Computed values

DFT-PBE gives InFe₂Co₄Ge (space group P4/nmm, tetragonal) a largest local spin magnetic moment μ_spin of 2.899 μB.
PBE+U predicts that MnTiBa₂O₆ (space group Fm3̄m, cubic) (remark: not the ground state) has a largest local spin magnetic moment μ_spin of 2.837 μB.
AM05 gives H₄CoO₂BrCl (space group Cm, monoclinic) (opposite spins on successive (010) layers) a largest local spin magnetic moment μ_spin of 2.410 μB.
AM05+U gives MnAl2Te4 (space group Fmm2) a largest local spin magnetic moment μ_spin of 4.497 μB.